Computed values

When Rb-site Cs (next to 4 Au and 2 Br) in Rb3AuBr2 (I4/mmm) (1 in 15) is calculated with r²SCAN, the a is 4.919 Å, the length of lattice vector c is 20.92 Å, the average bond length at the dopant site (6 nearest neighbors) is 3.561 Å and the per-atom volume change ΔV/V_0 is 0.945 %.
We ran r²SCAN+SOC on a neutral Sn vacancy (8-fold site) in Hf5Sn4 (P6_3/mcm) (36-atom cell, Hf-rich) (remark: doubtful: it includes the strain energy of another functional's geometry) and found that its defect formation energy is -0.22 eV.
When the (0 1 0) surface plane of GaAl2Sb3 (Cc) (13.0 Å film) is calculated with LDA, the ionization energy is 4.89 eV.
We ran SCAN on Ge-site P (next to 1 Ge and 3 Sn) in Sn5Ge7 (P3) (1 in 21) and found that its N(E) within ~0.4 eV of E_F is 0.188 states/eV per atom.
When La2Zn4Ge2CN (C2/m) is calculated with optPBE-vdW, the N(E) within ~0.4 eV of E_F is 0.271 states/eV per atom and the mixing enthalpy with respect to Cmcm LaZn2GeN and Cmcm LaZn2GeC is -9.029 meV atom⁻¹.
We ran r²SCAN on a neutral O vacancy (site 4 of 7) in Cd3Zn4O7 (Cm) (28-atom cell, from the pure elements) and found that its defect formation energy is 3.15 eV.
We ran SOGGA on the (001) surface of YCoAl2 (Cmcm) (14.0 Å film) (remark: doubtful: it includes the strain energy of another functional's geometry) and found that its surface energy γ is 1.86 J/m^2.
We ran PET-OMAD-S (machine-learned potential) on Zr3NbGa2C2 (P3m1) and found that its lowest optical phonon frequency at Γ (imaginary shown as negative) is 69.80 cm-1.
When AgCdGaSe3 (Cc) is calculated with HSE06, the calculated VBM–CBM gap is 0.99 eV.
When the (0 0 1) surface plane of Ir2Co (C2/m) (12.0 Å film) is calculated with optPBE-vdW (remark: doubtful: it includes the strain energy of another functional's geometry), the surface energy γ is 2.80 J/m^2.
We ran SG4 on a neutral Mo-on-Se antisite (site 1 of 4) in WTiMo2Se8 (Imm2) (24-atom cell, from the pure elements) (remark: doubtful: it includes the strain energy of another functional's geometry) and found that its defect formation energy is 3.81 eV.
When the (1 0 0) surface plane of Cs2RbI3 (Immm) (10.6 Å film) is calculated with r²SCAN, the ionization energy is 5.38 eV.
When the (11-20) surface of Ga5N2As2Sb (R3m) (5.6 Å film) is calculated with HSE06, the calculated min. direct gap is 1.126 eV.
When a sheet of Bi2Sb2Ga2Te9 (C2/m) (1 layer) is calculated with SG4, the ionization energy is 4.77 eV.
When O-site N (site 3 of 3) in K2LiBO3 (P1) (1 in 18) is calculated with r²SCAN, the substitution energy E_sub is 5.04 eV.
We ran HSE06 on the (1 0 0) surface plane of MgLaPdSi2 (I-4m2) (6.3 Å film) and found that its electron work function is 3.87 eV.
When a neutral Ga vacancy (10-fold site) in V5Ga3 (Fmmm) (32-atom cell, V-rich) is calculated with PBEsol, the defect formation energy is 3.20 eV.
We ran optB86b-vdW on SnGe3Si6 (R3m) and found that its calculated HOMO-LUMO energy gap ΔE_HL is 0.065 eV.
When Se-site Bi (next to 1 Y) in Ba2YInSe5 (P2_1) (1 in 20) is calculated with PBEsol, the substitution energy E_sub is 3.37 eV.
We ran HSE06 on the (0 0 1) surface plane of CrB-type MnB (13.2 Å film) and found that its calculated VBM–CBM gap is 0.00 eV. As measured, bulk MnB (Pnma) has a band gap of 0 eV (a metal, no gap).
When SrGe2 (R-3m) is calculated with PET-OMAD-S (machine-learned potential), the Hill shear modulus is 33.87 GPa, the E_Hill is 81.80 GPa, the stiffness matrix element C11 is 94.69 GPa, the stiffness matrix element C12 is 25.44 GPa, the stiffness matrix element C13 is 25.78 GPa and the stiffness matrix element C33 is 77.74 GPa.
We ran r²SCAN+D3(BJ) on In-site Ga in CaZnIn (Pnma) (1 in 8) and found that its substitution energy E_sub is 0.02 eV.
When VPd2Ag (P4/mmm) is calculated with PBEsol (remark: without LO-TO splitting), the maximum zone-center phonon frequency (no LO-TO splitting) is 276 cm-1.
When Sb-site Si in Sr4Bi2Sb (I-42d) (1 in 4) is calculated with r²SCAN, the N(E) within ~0.4 eV of E_F is 0.720 states/eV per atom.
We ran LDA on the (1 0 0) surface plane of BaAuIn2Ge (I4mm) (4.7 Å film) and found that its surface energy γ is 0.81 J/m^2.
We ran LDA on a neutral K self-interstitial in KAs4O6Br (P6/mmm) (36-atom cell) and found that its calculated largest E_g near the Fermi energy is 2.660 eV and its calculated HOMO-LUMO energy gap ΔE_HL is 0.000 eV.
We ran PBEsol on Hf5ZrAlAs2 (Amm2) and found that its E_f is -0.66 eV/atom.
We ran r²SCAN on a neutral Ni vacancy (site 3 of 3) in Fe2PtPdNi8 (P4/mmm) (48-atom cell) and found that its N(E) within ~0.4 eV of E_F is 0.769 states/eV per atom, its spin polarization near the Fermi level is -56.45 %, its net spin magnetic moment per cell is 49.5 μB and its largest single-site spin moment (m_max) is 3.261 μB.
We ran PBEsol on VRuAg2 (P4/nmm) and found that its volume is 15.0 Å3/atom.
When the (10-10) surface plane of KSrBi (P6_3/mmc) (10.2 Å film) is calculated with WC, the electron work function is 2.94 eV.
We ran HISS on Hf2ZrNi (P4/mmm) and found that its N(E) within ~0.4 eV of E_F is 0.771 states/eV per atom.
When Ag2InAlTe4 (I-4) is calculated with r²SCAN, the a is 6.446 Å and the length of lattice vector c is 12.47 Å.